Ni$_2$CuIn (space group P4/mmm, #123); LDA (remark: without LO-TO splitting); highest optical phonon frequency at Γ 261 cm-1
CuAgHgSnSe$_2$Te$_2$ (space group C2, #5), biaxially strained by +0.8% in the (010) plane; r²SCAN (remark: without LO-TO splitting); highest optical phonon frequency at Γ 202 cm-1
ditantalum silicide (space group I4/mcm, #140), biaxially strained by +2.4% in the (110) plane; optB88-vdW (remark: without LO-TO splitting); highest optical phonon frequency at Γ 401 cm-1
Pt$_4$Zn$_6$LiAu (space group I4/mmm, #139); GGA-PBEsol (remark: without LO-TO splitting); highest optical phonon frequency at Γ 355 cm-1